Q: What does DFT-PBE give for YCr6Ge6 [P6/mmm, No. 191] (uniaxial strain ∥ [0001]: +0.5%)?
A: The density of states within about 0.4 eV of the Fermi level is 0.785 states/eV per atom.

Task: estimate the DFT-PBEsol result for NbSiO4 [I41md, No. 109] (remark: doubtful: a missing or small moment may come from starting with too little spin, or none).
Answer: density of states within about 0.4 eV of the Fermi level 0.385 states/eV per atom

Task: estimate the DFT-PBE result for TaZrN2 [P-6, No. 174].
Answer: density of states within about 0.4 eV of the Fermi level 0.408 states/eV per atom

Q: What does optB88-vdW give for Nb3AlC2 [P63/mmc, No. 194] (-1% (0001) biaxial strain)?
A: The density of states within about 0.4 eV of the Fermi level is 0.266 states/eV per atom.

Task: estimate the DFT-PBE result for KNi2Hg9 [P6/mmm].
Answer: density of states within about 0.4 eV of the Fermi level 0.465 states/eV per atom

Task: estimate the DFT-PBE result for CoNiSb6 [C2/m, No. 12] (+1% (001) biaxial strain) (remark: doubtful).
Answer: density of states within about 0.4 eV of the Fermi level 0.415 states/eV per atom

Q: What does DFT-r2SCAN give for AuInCl4 [R-3m, No. 166] (remark: doubtful)?
A: The density of states within about 0.4 eV of the Fermi level is 0.926 states/eV per atom.

Q: What does DFT (LDA) give for Mo3NbS8 [P-6m2, No. 187]?
A: The density of states within about 0.4 eV of the Fermi level is 0.190 states/eV per atom.